We ran r2SCAN on CaGd₂Al₄SiO₁₂ (I4₁/acd) and found that its formation energy per atom is -3.4 eV/atom.
When Lu2O2Se (P-3m1) is calculated with r2SCAN, the K_0 is 128 GPa.
When cubic sodium antimonate (Fd3̄m) is calculated with r2SCAN, the calculated direct band gap is 2.69 eV. In the lab, NaSbO3 (ilmenite, R-3) shows a band gap of 3.6 eV.
When PbSiC₂ (P4̄m2) is calculated with r2SCAN, the volume per atom is 14 Å3/atom.
When the RaLaTi₂O₆(210) surface (Pm3̄m) is calculated with r2SCAN+rVV10, the specific surface energy is 1.6 J/m².
We ran r2SCAN+rVV10 on RbTlBi₂Se₄ (R3̄m) and found that its volume per atom is 31 Å3/atom.
We ran r2SCAN on Hf₃In₂C₂ (P3̄m1) and found that its volume per atom is 17 Å3/atom.
We ran HSE06 on In₈Ga₆AlMoF₃₂ (P2/m) and found that its calculated energy gap is 3.4 eV.